DFT results

## InBiPBr, sheet, +4% biaxial strain in its plane
PBE results
energy relative to the unstrained structure: 18.46 meV/atom
average in-plane stress (tensile positive): 1.924 N/m

## Ga3 In1 Te4 in P3m1, trigonal, +1% biaxial strain in the (0001) plane
PBE+D3(BJ) results
energy relative to the unstrained structure: 1.400 meV/atom
mean in-plane normal stress in the tension-positive convention: 0.748 GPa

## Ca3AsSb in Pmm2, +2% biaxial strain in the (001) plane, other dimensions held
LAK results
energy relative to the unstrained structure: 7.101 meV/atom
mean in-plane normal stress in the tension-positive convention: 1.430 GPa

## CsCl-type cesium hydride in Pm-3m, cubic, +0.75% shear strain between [110] and [001]
MACE-MPA-0 (machine-learned potential) results
energy relative to the unstrained structure: 0.027 meV/atom
shearing stress (τ): 0.041 GPa

## As1 Cd2 Cl1 in R3m, rhombohedral, +0.8% biaxial strain in the (0001) plane
WC results
energy relative to the unstrained structure: 1.154 meV/atom
mean in-plane normal stress in the tension-positive convention: 0.797 GPa

## CdMgSn2O6 in R3, +2.4% biaxial strain in the (11-20) plane
PBE results
energy relative to the unstrained structure: 9.193 meV/atom
mean in-plane normal stress in the tension-positive convention: 4.701 GPa

## anatase titania in I41/amd, tetragonal, +2% uniaxial strain along [110], other dimensions held
PET-OMat-S+D3(BJ) (machine-learned potential) results
energy relative to the unstrained structure: 4.368 meV/atom
uniaxial normal stress (compression negative): 5.951 GPa

## Al3 Mg1 in Cmmm, orthorhombic, -1.5% biaxial strain in the (001) plane
PBE results
remark: doubtful
energy relative to the unstrained structure: 3.254 meV/atom

## Ni6GeSi in P4/mmm, -2.4% biaxial strain in the (001) plane
PBEsol results
energy relative to the unstrained structure: 13.58 meV/atom
mean in-plane normal stress in the tension-positive convention: -9.083 GPa

## Co7 Mo3 W3 in R3m, rhombohedral, +3% uniaxial strain along [0001]
PET-OMat-S (machine-learned potential) results
energy relative to the unstrained structure: 13.04 meV/atom
uniaxial normal stress (compression negative): 10.62 GPa

## Ge3 O8 Si1 in R-3, rhombohedral, -1.6% uniaxial strain along [1-100]
MACE-MPA-0 (machine-learned potential) results
energy relative to the unstrained structure: 2.757 meV/atom
uniaxial normal stress (compression negative): -6.386 GPa

## delafossite PdCoO2 in R-3m, +2.4% uniaxial strain along [11-20], other dimensions held
PBE results
energy relative to the unstrained structure: 4.979 meV/atom
uniaxial normal stress (compression negative): 6.575 GPa

## O8 Ti1 Zr3 in C222, orthorhombic, -0.75% biaxial strain in the (100) plane
rigid-ion Morse (force field) results
energy relative to the unstrained structure: 1.098 meV/atom
mean in-plane normal stress in the tension-positive convention: -1.737 GPa

## In6SbAs5 in P3m1, -3% uniaxial strain along [0001]
PBEsol results
energy relative to the unstrained structure: 7.211 meV/atom
uniaxial normal stress (compression negative): -2.506 GPa

## W2MoN3 in Amm2, +3% biaxial strain in the (010) plane, other dimensions held
PBE results
remark: doubtful
energy relative to the unstrained structure: 47.18 meV/atom

## Be3ZnO4 in Amm2, +1.2% shear strain between [001] and [010]
PET-OMAD-S+D3(BJ) (machine-learned potential) results
energy relative to the unstrained structure: 0.132 meV/atom
shearing stress (τ): 0.441 GPa

## Ge1 O8 Si2 Sn1 in Imm2, orthorhombic, +2% biaxial strain in the (001) plane, other dimensions held
SevenNet-l3i5 (machine-learned potential) results
energy relative to the unstrained structure: 8.864 meV/atom
mean in-plane normal stress in the tension-positive convention: 6.988 GPa

## B4 Re1 Tc1 in C2/m, monoclinic, +1.5% biaxial strain in the (001) plane, other dimensions held
MACE-MPA-0 (machine-learned potential) results
energy relative to the unstrained structure: 9.287 meV/atom
mean in-plane normal stress in the tension-positive convention: 10.65 GPa

## rock salt barium sulphide in Fm-3m, cubic, +1% uniaxial strain along [110]
PW91 results
energy relative to the unstrained structure: 0.546 meV/atom
uniaxial normal stress (compression negative): 0.552 GPa

## CsCl-type cesium bromide in Pm-3m, cubic, +2.4% biaxial strain in the (110) plane
PET-OMAD-S (machine-learned potential) results
energy relative to the unstrained structure: 3.616 meV/atom
mean in-plane normal stress in the tension-positive convention: 0.607 GPa

## Mg1 O5 Zn4 in C2/m, monoclinic, -1% biaxial strain in the (001) plane
r2SCAN results
energy relative to the unstrained structure: 1.826 meV/atom
mean in-plane normal stress in the tension-positive convention: -3.084 GPa

## Mo3 S7 Ta1 Te1 in Cm, monoclinic, -1.5% biaxial strain in the (100) plane, other dimensions held
vdW-DF-cx results
energy relative to the unstrained structure: 6.664 meV/atom
mean in-plane normal stress in the tension-positive convention: -3.824 GPa

## Mg1 O7 Zn6 in C2/m, monoclinic, +2.4% uniaxial strain along [010]
MACE-MPA-0+D3(BJ) (machine-learned potential) results
energy relative to the unstrained structure: 3.549 meV/atom
uniaxial normal stress (compression negative): 4.684 GPa

## Mn1 Ni6 O8 in R-3m, rhombohedral, +1% biaxial strain in the (0001) plane, other dimensions held
PET-OMat-S (machine-learned potential) results
energy relative to the unstrained structure: 2.350 meV/atom
mean in-plane normal stress in the tension-positive convention: 3.659 GPa

## I1 K1 Pt1 S6 in P312, trigonal, -0.75% biaxial strain in the (10-10) plane
MACE-MPA-0 (machine-learned potential) results
energy relative to the unstrained structure: 0.291 meV/atom
mean in-plane normal stress in the tension-positive convention: -0.203 GPa

## Cl8 Hf3 Na2 in R3m, rhombohedral, +1.5% biaxial strain in the (11-20) plane
MACE-MPA-0 (machine-learned potential) results
energy relative to the unstrained structure: 1.960 meV/atom
mean in-plane normal stress in the tension-positive convention: 0.849 GPa

## Ge1 Ru5 Si2 in P2/m, monoclinic, -3% biaxial strain in the (100) plane, other dimensions held
MACE-MPA-0 (machine-learned potential) results
energy relative to the unstrained structure: 56.10 meV/atom
mean in-plane normal stress in the tension-positive convention: -24.63 GPa

## S1 Se1 Zn2 in P3m1, trigonal, -1.5% biaxial strain in the (0001) plane
Stillinger-Weber (force field) results
energy relative to the unstrained structure: 4.355 meV/atom
mean in-plane normal stress in the tension-positive convention: -2.241 GPa

## VPtNi in Imm2, -2% uniaxial strain along [100]
MACE-MPA-0 (machine-learned potential) results
energy relative to the unstrained structure: 4.833 meV/atom
uniaxial normal stress (compression negative): -6.144 GPa

## wurtzite magnesia, +3.38% shear strain between [1-100] and [11-20]
rigid-ion Morse (force field) results
energy relative to the unstrained structure: 1.184 meV/atom
shearing stress (τ): 0.932 GPa

## Ga3PAs2 in Pmm2, +3% biaxial strain in the (100) plane, other dimensions held
PBEsol results
energy relative to the unstrained structure: 19.49 meV/atom
mean in-plane normal stress in the tension-positive convention: 4.729 GPa

## Mg2 O8 Pd3 in P63mc, hexagonal, +1.12% shear strain between [1-100] and [0001]
PET-OMAD-S (machine-learned potential) results
energy relative to the unstrained structure: 0.172 meV/atom
shearing stress (τ): 0.462 GPa